Calculated properties

Task: estimate the DFT (r2SCAN) result for interstitial H near the interface of Al2O3 on Ge(001) (0.2 Å into the Ge from interface 1, the upper (001) face of Ge against Al2O3, bonded to 1 O at charge +1, bonded to 1 Ge at charge -1) (remark: one site in one model; one charge is only metastable; not converged with the cell's size; the same calculation in HSE06 missed its lab check).
Answer: energy of the 0/-1 charge transition level above the valence-band maximum of germanium -0.20 eV

Q: What does B2GP-PLYP-D3(BJ)//ωB97X-D3(BJ) give for the gas-phase dissociation Cr(CO)5(CNMe) → Cr(CO)4(CNMe) + CO (CNMe: methyl isocyanide) (remark: not checked against measurements)?
A: The bond dissociation energy (BDE) at 0 K is 2.00 eV.

Task: estimate the HSE06+D3(BJ)//r2SCAN+rVV10 result for an adsorbed In 2-mer on clean rutile-type TiO2(110) (putative global minimum, unreacted with the surface) (remark: the same calculation in r2SCAN+rVV10 missed its lab check; the program warned about an electronic state; depends on the slab's thickness).
Answer: island binding energy per atom with respect to well-separated adatoms (> 0 if bound) -0.04 eV, E_(N−1) + E_1 − E_N (adsorbed clusters and isolated adatom) -0.09 eV and average energy per atom needed to remove all atoms of the cluster from the surface to vacuum as free atoms 2.34 eV

Task: estimate the rev-vdW-DF2 result for the reaction HCOOH* → COOH* + H* on Ru(0001) precovered with 2.9 CH2CHCH2 per nm² (1.02 nm² cell) (remark: this method missed its lab check on clean surfaces' barriers).
Answer: forward barrier E_a,fwd, referenced to the adsorbed reactant 0.30 eV, reverse activation barrier from the separately adsorbed products 1.10 eV and ΔE_a,app (covered − clean), with gas-phase reference states 0.12 eV

Q: What does r2SCAN molecular dynamics give for one impact of a neutral 25 eV Kr atom on amorphous SiO2 with 1.4 free OH per nm² (incident along the normal, on a line that passes 0.34 Å from O 0.6 Å below the top and 1.46 Å from Si 1.2 Å below the top, slab at 0 K, depths below the host's highest atom, negative above it) (remark: the total energy wasn't well conserved; one trajectory, not a mean; a learned potential made the glass)?
A: The change in potential energy ΔU at t = 1.3 fs is -0.02 eV, the change in potential energy ΔU at t = 10.3 fs is 0.17 eV, the change in potential energy ΔU at t = 19.3 fs is 1.99 eV, the change in potential energy ΔU at t = 28.3 fs is 6.01 eV, the change in potential energy ΔU at t = 29.8 fs is 6.28 eV and the change in potential energy ΔU at t = 43.2 fs is 9.95 eV.

Task: estimate the B2GP-PLYP-D3(BJ)//ωB97X-D3(BJ) result for the gas-phase dissociative electron attachment e⁻ + NbCl4(OSiMe3) → NbCl4 + OSiMe3⁻ (remark: not checked against measurements).
Answer: thermochemical threshold E_th(0 K) 1.37 eV

Task: estimate the DFT (r2SCAN) result for B bound to the C vacancy in Ti2CN (I41/amd, No. 141) (B coordinated by 6 Ti) (remark: rough, from a coarse k-mesh).
Answer: relaxation volume 1.9 Å^3

Task: estimate the LAK on r2SCAN geometries result for an In atom (bonded to 6 O at 2.06 to 2.29 Å) (the lower in coupling of 2 such) in amorphous In-Ga-Zn oxide (In:Ga:Zn = 10:1:1) (defect-free, quenched sample 5) (remark: such values missed their lab check, which had only other elements; a learned potential made the glass).
Answer: C_Q(¹¹⁵In) -192 MHz

Q: What does RPBE//r2SCAN+rVV10 give for the reaction S(g) → S(surface) on rearranged form of bare C54-TiSi2(001), after adsorbing 7.7 S per nm² (1.57 nm² slab cell) (remark: not checked against measurements; a rebuilt layer, which a real surface needn't reach)?
A: The ΔE_r averaged over coverage from 0 to this value is -4.32 eV.

Task: estimate the PBEsol on HSE06 geometries result for C on O's site next to Zr on Hf's site in monoclinic HfO2 (P21/c) (charge +1, spin 1/2, on the O site with 3 Hf at a mean 2.08 Å, about C1 symmetry, nucleus: Zr with 6 O at 2.08 to 2.22 Å and 1 C at 2.14 Å, part of the defect, 2.14 Å from the atom with the most spin) (remark: the isotropic part is numerically unsure by about 3 MHz; the isotropic part lacks core polarization).
Answer: a_iso(⁹¹Zr) -5.05 MHz

Q: What does HSE06 on r2SCAN geometries give for a primary knock-on tellurium atom in Sb2Te3 (antimony tritelluride) (tetradymite structure, PKA bonded to 6 Sb, 140-atom supercell at 0 K, r2SCAN+rVV10 lattice constants, recoil direction [0.61 -1 0.39 -0.08], 37° off the nearest bond direction, impact parameter 1.6 Å to the Te atom 4.0 Å ahead, single trajectory at a PKA energy of 20.6 eV) (remark: not checked against measurements)?
A: The stored energy E_stored of the displacement damage after structural relaxation is 1.58 eV.

Q: What does hybrid DFT (HSE06) give for an O atom (bonded to 2 Si at 1.65 to 1.86 Å, 1 La at 2.46 Å and 1 Hf at 2.58 Å; bonded to the added La; 0.5 Å into the amorphous SiO2 from the interface) at an O vacancy with 2 La in place of Hf and Zr beside it (charge -2; 0.8 Å into the orthorhombic Hf0.5Zr0.5O2 from the interface) in a stack of o-Hf0.5Zr0.5O2(100) on a-SiO2 (remark: one small model of the interface; the alloy is an ordered stand-in)?
A: The ground-state intrinsic atomic orbital charge q_IAO of O is -0.84 e.

Task: estimate the DD-r2SCAN result for Mg on Si's site next to interstitial H in 4H-SiC (P63mc) (on the quasi-cubic site of Si, net spin 2 μB at charge +1 and 1 μB at charge 0, in a metastable form at charge +1) (remark: such values missed their lab check).
Answer: emission linewidth at 0 K for electron capture by the +1 charge state 0.32 eV

Task: estimate the CCSD(T)//ωB97X-D3(BJ) result for the gas-phase dissociative ionization e⁻ + TiCp(NMe2) → TiCp + NMe2⁺ (rearranged) + 2 e⁻ (remark: not checked against measurements; a ground state's spin is unsure).
Answer: thermochemical threshold E_th(0 K) 9.57 eV

Q: What does DD-PBE0 on HSE06 geometries give for Hf on Al's site next to Mg on Al's site in θ-Al2O3 (C2/m) (charge +1, spin 1/2, on the Al site with 6 O at a mean 1.93 Å and the Al site with 6 O at a mean 1.93 Å, about C1 symmetry, nucleus: Hf with 6 O at 1.96 to 2.16 Å, part of the defect, 4.69 Å from the atom with the most spin) (remark: HSE06, which gave the structure, may spread the hole too far)?
A: The integrated spin magnetization in the atom's Voronoi volume is 0.000 electrons.

Q: What does hybrid DFT (HSE06) give for a substitutional B impurity at the Ga site paired with a substitutional Mn impurity at the Ga site in wurtzite gallium mononitride (P63mc, No. 186) (charge +2, spin 1, about Cs symmetry, nucleus: Ga with 4 N at 1.92 to 2.00 Å, 3.16 Å from the atom with the most spin, mean of 2 alike) (remark: the isotropic part lacks core polarization)?
A: The principal value of A(⁶⁹Ga) closest to zero is 31.1 MHz, the ⁶⁹Ga principal hyperfine coupling constant (second largest in magnitude) is 31.5 MHz and the ⁶⁹Ga principal hyperfine coupling constant (largest in magnitude) is 37.3 MHz.

Q: What does ωB97X-D3(BJ) give for the bimolecular gas-phase exchange RuF5 + Al(C2H5)3 → Ru(C2H5)F4 + Al(C2H5)2F (remark: spin-contaminated)?
A: The transition-state entropy at 298 K and 1 bar (relative to the separated reactants, quartet path) is -162.9 J/(mol K) and the zero-point contribution to the transition-state enthalpy (relative to the separated reactants, quartet path) is -1.1 kJ/mol.

Q: What does transition-state theory with Eckart tunneling on r2SCAN-D4//ωB97X-D3(BJ) give for the gas-phase ligand exchange Pt(CH3)2(cod) + TiCl4 → Pt(CH3)(cod)Cl + Ti(CH3)Cl3 (cod: 1,5-cyclooctadiene) (remark: not checked against measurements)?
A: The log10 k_HPL at 100 °C (k in cm³/molecule/s) is -26.8, the log10 k_HPL at 200 °C (k in cm³/molecule/s) is -24.6, the log10 k_HPL at 300 °C (k in cm³/molecule/s) is -23.1 and the log10 k_HPL at 400 °C (k in cm³/molecule/s) is -22.0.

Task: estimate the RPBE ΔSCF on r2SCAN+rVV10 geometries result for an N atom (bonded to O, and to 3 Al of the surface) of intact adsorbed NO on bare Al(111) (coverage 0.91 per nm²) (remark: its lab check passed, but had no case like this; at best metastable, as a reacted form is lower).
Answer: N 1s core-level binding energy (CLBE, Fermi-level reference, aligned to one measured peak) 397.55 eV

Task: estimate the TASK result for near-interface N_O in an a-Al2O3/a-InGa3Zn2O8 stack (distance to interface 1 = 5.2 Å, in a-Al2O3, Al coordination number 4) (remark: one site in one model; not converged with the cell's size; the same calculation in HSE06 missed its lab check).
Answer: thermodynamic charge-state transition energy (+1/0) measured from the valence band top of amorphous InGa3Zn2O8 0.50 eV

Task: estimate the DFT (r2SCAN) result for a Zn atom (bonded to 5 O; to 4 O without the defect; 2.70 Å from the defect) at interstitial H (charge -1; as a hydroxyl; nearest metals Zn at 2.4 Å, In at 2.5 Å, Zn at 2.7 Å, In at 2.8 Å and In at 3.0 Å) in amorphous In-Ga-Zn oxide (In:Ga:Zn = 4:1:1) (remark: not checked against measurements; a learned potential made the glass; it may ionize in a larger cell; metals trap two of the electrons, and in HSE06 such forms are almost never as stable as charge +1; without the cell's charged background, about 0.2 eV higher per unit of positive charge; with the core hole its sign may differ).
Answer: Zn 1s binding energy shift in the initial-state approximation, relative to the Zn mean in the pristine film -0.27 eV and Zn 1s BE shift (initial state only, same atom, defective minus pristine) -0.33 eV

Q: What does binary-encounter-Bethe (BEB) theory on G0W0 levels//ωB97X-D3(BJ) give for gaseous SnMe(OH)3 (name: trihydroxo(methyl)tin) (remark: this method missed its lab check)?
A: The maximum total EI cross section is 12.6 Å².

Task: estimate the r2SCAN on PBEsol geometries result for random substitution of silicon by cobalt in CoSi2 (cobalt disilicide) (Fm-3m, No. 225) (18% Si-site defects, equivalent to 12.1 in every 100 lattice sites, spins initialized ferromagnetically) (remark: this functional tends to overestimate metals' moments).
Answer: magnetic moment magnitude averaged over atoms 0.33 μ_B and largest absolute magnetic moment on any atom 1.94 μ_B

Task: estimate the RPBE on rescaled rev-vdW-DF2 geometries result for atomic oxygen occupying a subsurface interstice of silicon/titanium-terminated Ti5Si3(0001) (least tightly bound of 5 adsorbed O per cell (10.4 per nm²), incorporated at its most favorable site up to 2.15 Å into the slab, with the others kept on the surface) (remark: the same calculation in rev-vdW-DF2 missed its lab check on pure metals; reference state: metastable, as a structure with one of the layer's atoms under the surface lies lower).
Answer: ΔE vs. O(ads) -1.44 eV